DFT results

- a-Si3N4 with 4.3 NH2/nm² and 4.3 NH/nm², surface N atom (bonded to 2 H and Si, and to Hf of the adsorbate; 0.1 Å above the adsorbate-free surface's top heavy atom) beside intact adsorbed HfBr4, adsorbed at a surface density of 0.86 × 10¹⁴ per cm²: r2SCAN on r2SCAN+rVV10 geometries (remark: one small patch, and a learned potential made the glass; the surface is metastable, as it has a lower form; at best metastable, as a reacted form is lower) Bader charge on N in the ground state -1.66 e, N Bader charge (core-hole state, incl. hole charge) -1.46 e
- clean (100) surface of TiN, N atom (in C2H6N; bonded to 2 C, and to Ti of the surface) of the adsorbed product of the step HfCp(NMe2)3 → Hf(C5H5)(NMe2)2* + NMe2*, adsorbed at a surface density of 0.86 × 10¹⁴ per cm²: r2SCAN on r2SCAN+rVV10 geometries (remark: the program warned about the relaxation's electronic state; the product may have lower forms; the hole is probably overscreened in this small cell) N Bader charge (core-hole state, incl. hole charge) -1.19 e, adsorbate's uptake of Bader electrons in response to core ionisation (overstates the charge transfer) 0.59
- a-SiO2 (4.1 OH/nm²), N atom (in a molecule with no bond to the surface; bonded to 2 C and Zr; accepting an H bond from O; one of 4 alike) of intact adsorbed Zr(NEtMe)4, adsorbed at a surface density of 0.69 × 10¹⁴ per cm²: r2SCAN on r2SCAN+rVV10 geometries (remark: one small patch, and a learned potential made the glass; the surface is metastable, as it has a lower form; at best metastable, as a reacted form is lower) Bader charge on N in the ground state -1.32 e, N Bader charge (core-hole state, incl. hole charge) -1.22 e, adsorbate's uptake of Bader electrons in response to core ionisation (overstates the charge transfer) 0.11, max–min spread in initial-state N 1s chemical shifts among like atoms 0.16 eV
- TiN(001)/m-HfO2(010)/TiN(001) stack with 3.7 extra O atoms per nm², N atom (bonded to 6 Ti at 2.10 to 2.14 Å; 3.0 Å from the defect's centre; 2.1 Å into the electrode from the electrode's outer plane) at O on N's site (4.2 Å into the electrode from the electrode's outer plane) in a stack: r²SCAN (remark: one small model of the interface) Bader charge on N in the ground state -1.82 e
- clean (110) surface of NiAl, N atom (bonded to 2 C and Si, and to Al of the surface) of intact adsorbed SiH3(NMe2), adsorbed at a surface density of 1.08 × 10¹⁴ per cm²: r2SCAN on r2SCAN+rVV10 geometries Bader charge on N in the ground state -1.62 e, N Bader charge (core-hole state, incl. hole charge) -1.38 e, adsorbate's uptake of Bader electrons in response to core ionisation (overstates the charge transfer) 0.59
- sinoite (Si2N2O), vacancy-F pair (V_{N}–F_{O}), in the q = -2 charge state: r²SCAN Bader effective charge of an individual N atom at a distance of 4.0 Å from the defect center -2.30 e, Bader effective charge of an individual O atom at a distance of 4.3 Å from the defect center -1.64 e, Bader effective charge of an individual N atom at a distance of 4.5 Å from the defect center -2.24 e, Bader effective charge of an individual O atom at a distance of 4.5 Å from the defect center -1.65 e
- Ru(0001) with one hcp-bound O atom per four top-layer Ru atoms (2×2 periodicity), N atom (bonded to 2 C and Zr; one of 2 alike) of intact adsorbed ZrCp(NMe2)3, adsorbed at a surface density of 0.99 × 10¹⁴ per cm²: r2SCAN on r2SCAN+rVV10 geometries Bader charge on N in the ground state -1.28 e, max–min spread in initial-state N 1s chemical shifts among like atoms 0.33 eV
- hexagonal GaN, Ga-As pair (Ga_{i}–As_{N}), charge +3, atom: N with 5 Ga at 1.98 to 2.11 Å, 2.0 Å from the defect: r²SCAN ground-state Bader charge of N -1.63 e, Bader charge difference Δq of N (defective minus pristine crystal) -0.02 e
- clean (-111)-oriented monoclinic HfO2 surface, N atom (bonded to N and O) of intact adsorbed N2O, adsorbed at a surface density of 0.76 × 10¹⁴ per cm²: r2SCAN on r2SCAN+rVV10 geometries (remark: less sure, as electrons probably drifted into a level that the hole pulls down) N Bader charge (core-hole state, incl. hole charge) -0.38 e, adsorbate's uptake of Bader electrons in response to core ionisation (overstates the charge transfer) 0.49
- GaSb (space group F-43m), Sb-site N at the (111) ISF, in the q = 0 charge state: r²SCAN Bader charge of N at the site nearest the fault plane -1.48 e, distance between nitrogen and its closest atom, for N on the site nearest the fault plane 2.086 angstrom, Q_Bader(N), far from the fault -1.47 e, nearest-neighbor distance of N far from the fault 2.085 angstrom, relaxation volume far from the fault -46.9 Å³
- bare cubic TaN(100), distorted, surface N atom (bonded to 5 Ta, and to Mo of the adsorbate; 0.5 Å below the adsorbate-free surface's top heavy atom) beside reacted MoF6 (split into F5Mo (on N and Ta) and F (on Ta)), coverage 0.65 per nm²: r2SCAN on r2SCAN+rVV10 geometries (remark: the thin slab distorts; the surface is metastable, as it has a lower form; other products may be lower) Bader charge on N in the ground state -1.72 e, N Bader charge (core-hole state, incl. hole charge) -1.44 e
- 4H-SiC (space group P63mc), N-C pair (N_{i}–C_{i}), 4H polytype, charge +1, on the Si site with 4 C at 1.89 to 1.90 Å and the C site with 4 Si at 1.88 to 1.90 Å, atom: N with 1 C at 1.43 Å and 3 Si at 1.82 to 1.89 Å, part of the defect: r²SCAN ground-state Bader charge of N -2.02 e
- wurtzite ZnO (space group P63mc), N on O's site next to interstitial Li, charge 0, atom: N with 1 Li at 1.93 Å and 4 Zn at 1.94 to 1.96 Å, part of the defect: r²SCAN ground-state Bader charge of N -1.55 e
- bare Si(100), with buckled dimers (p(2×2)), N atom (in C9H17HfN2; bonded to 2 C and Hf, and to Si of the surface) of the adsorbed product of the step HfCp(NMe2)3 → Hf(C5H5)(NMe2)2* + NMe2*, coverage 0.85 per nm²: r2SCAN on r2SCAN+rVV10 geometries (remark: the product may have lower forms) Bader charge on N in the ground state -1.51 e, N Bader charge (core-hole state, incl. hole charge) -1.34 e, adsorbate's uptake of Bader electrons in response to core ionisation (overstates the charge transfer) 0.26
- wurtzite AlN, Zr atom occupying an Al lattice site, charge +1, atom: N with 4 Al at 1.91 to 1.96 Å and 1 Zr at 2.91 Å, 2.9 Å from the defect: r²SCAN ground-state Bader charge of N -2.39 e, Bader charge difference Δq of N (defective minus pristine crystal) 0.01 e
- Ir (space group Fm-3m), interstitial N, N at its preferred site, with 4 Ir in its coordination shell: r²SCAN net Bader charge of nitrogen -0.85 e, N Bader volume 6.9 Å³